First-principles data

Within PBEsol, α-Bi₂O₃(010) (space group P2₁/c, no. 14) (16.2 Å thick) is found to have an ionization energy of 5.07 eV.
Within PBE+D3, a sheet of InGaSe2 (space group R3m) (3 layers) (remark: doubtful) is found to have an ionization energy of 5.16 eV.
The (001) surface of CaI2 (space group Pnnm) (13.7 Å film) was studied in PBEsol+D3(BJ), where its ionization energy equals 5.96 eV.
Within PBEsol+D3(BJ), the (110) surface of tetragonal GeS2 (space group I-42d) (9.8 Å film) is found to have an ionization energy of 6.62 eV.
rocksalt PbSe(001) (space group Fm3̄m, no. 225) (12.4 Å thick) was studied in revPBE, where its ionization energy equals 4.33 eV.
Within HSE06@PBE, a (10-10) film of ZnS (thickness ≈ 10 Å, Se substituted for the outermost S) is found to have an ionization energy of 6.24 eV.
A neutral Bi antisite on the In site (Bi_In) in a sheet of InBiBr₆ (+2.4% in-plane biaxial strain, 32-atom supercell) was studied in PBEsol, where its ionization energy equals 7.17 eV.
Within PBEsol, a neutral S antisite on the Zr site (S_Zr) in a sheet of ZrS₂ (-0.75% in-plane biaxial strain, 36-atom supercell) (remark: doubtful) is found to have an ionization energy of 6.43 eV.
trigonal In₂AlGa₃N₆(101̄0) (space group P31m, no. 157) (9.9 Å thick) was studied in PBEsol, where its ionization energy equals 5.46 eV.
A sheet of Bi₃SbTe₆ was studied in PBEsol, where its ionization energy equals 5.22 eV.
orthorhombic SnSiO₄(010) (space group Cmmm, no. 65) (9.6 Å thick) was studied in r2SCAN, where its ionization energy equals 7.25 eV.
Experimentally, ZnTe (phase not stated) has an ionisation energy of 5.76 eV (photothreshold). Within LDA, the (11-20) surface of wurtzite ZnTe (space group P63mc) (8.6 Å film) is found to have an ionization energy of 5.55 eV.
Within PBEsol, monoclinic ZrNa₄CO₆(100) (space group C2, no. 5) (14.0 Å thick) is found to have an ionization energy of 4.41 eV.
A sheet of orthorhombic In₂NCl (space group Pmn2₁, no. 31) (2 ML) was studied in PBE+D3(BJ), where its ionization energy equals 5.79 eV.
Within HSE06@PBE, a sheet of Mo2SSe2Te (space group P21/m) (2 layers) is found to have an ionization energy of 5.42 eV.
chalcopyrite GaCuSe₂(110) (10.0 Å thick) was studied in HSE06+D3(BJ), where its ionization energy equals 5.88 eV.
A (001) slab of high-temperature clinoenstatite (MgSiO₃) (4.9 Å thick) was studied in PBEsol, where its ionization energy equals 5.79 eV.
Measurements on MoTe2 (P63/mmc) find an ionisation energy of 4.9 eV ((0001) face, photoemission). Within rev-vdW-DF2, a sheet of α-MoTe₂ (2 ML) is found to have an ionization energy of 5.03 eV.
In the lab, CsI (Pm-3m) shows an ionisation energy of 6.45 eV (photoelectric threshold). rocksalt CsI(001) (11.5 Å thick) was studied in PBE, where its ionization energy equals 5.42 eV.
Within PBE+D3, a sheet of rhombohedral Bi₂Te₂S (space group R3m, no. 160) (1-layer slab) (remark: doubtful) is found to have an ionization energy of 5.26 eV.
alpha-PbO2-type GeO₂(001) (space group Pbcn, no. 60) (4.8 Å thick) was studied in PBE, where its ionization energy equals 7.70 eV.
Within PBEsol, the (11-20) surface of CaCuAlSb2 (space group P3m1) (4.4 Å film) is found to have an ionization energy of 4.57 eV.
A sheet of LiSbO2 (space group P4mm) (3 layers) was studied in r2SCAN (remark: doubtful), where its ionization energy equals 5.20 eV.
In experiments on NaI (Fm-3m), the ionisation energy is 7.26 eV (photoelectric threshold). Within PBE, NaCl-type NaI(110) (11.3 Å thick) is found to have an ionization energy of 5.52 eV.